First-principles data

Crystal	Method	Remark	Result
amorphous Si0.89Zr0.11Ox	r2SCAN+rVV10	a learned potential made the glass; the cells have voids; this method failed its lab check; its conductivities tend to be low	Allen-Feldman thermal conductivity (600 K) 0.983 W/(m K)
amorphous In50Hf27Si17Ge6 oxide	r2SCAN+rVV10	a learned potential made the glass; this method failed its lab check; its conductivities tend to be low	Allen-Feldman thermal conductivity (100 K) 0.380 W/(m K); Allen-Feldman thermal conductivity (150 K) 0.503 W/(m K); Allen-Feldman thermal conductivity (200 K) 0.589 W/(m K); Allen-Feldman thermal conductivity (250 K) 0.649 W/(m K); Allen-Feldman thermal conductivity (400 K) 0.745 W/(m K); Allen-Feldman thermal conductivity (500 K) 0.775 W/(m K)
amorphous Al60Y40 oxide	r2SCAN+rVV10	a learned potential made the glass; this method failed its lab check; its conductivities tend to be low	Allen-Feldman thermal conductivity (600 K) 1.19 W/(m K)
amorphous As-Te-Ge (30 at.% Te and 20 at.% Ge, balance As)	r2SCAN+rVV10	a learned potential made the glass; this method failed its lab check; its conductivities tend to be low	Allen-Feldman thermal conductivity (600 K) 0.157 W/(m K)
amorphous Al54B26Si20 oxide	r2SCAN+rVV10	a learned potential made the glass; this method failed its lab check; its conductivities tend to be low	Allen-Feldman thermal conductivity (600 K) 1.19 W/(m K)
amorphous Si0.72Ca0.16P0.06Ti0.06O1.87	r2SCAN+rVV10	a learned potential made the glass; this method failed its lab check; its conductivities tend to be low	Allen-Feldman thermal conductivity (100 K) 0.423 W/(m K); Allen-Feldman thermal conductivity (150 K) 0.581 W/(m K); Allen-Feldman thermal conductivity (200 K) 0.689 W/(m K); Allen-Feldman thermal conductivity (250 K) 0.767 W/(m K); Allen-Feldman thermal conductivity (400 K) 0.905 W/(m K); Allen-Feldman thermal conductivity (500 K) 0.955 W/(m K)
amorphous Y0.5Zr0.5O1.75	r2SCAN+rVV10	a learned potential made the glass; this method failed its lab check; its conductivities tend to be low	Allen-Feldman thermal conductivity (600 K) 1.12 W/(m K)
amorphous Ge0.42Se0.3As0.28	r2SCAN+rVV10	a learned potential made the glass; this method failed its lab check; its conductivities tend to be low	Allen-Feldman thermal conductivity (600 K) 0.219 W/(m K)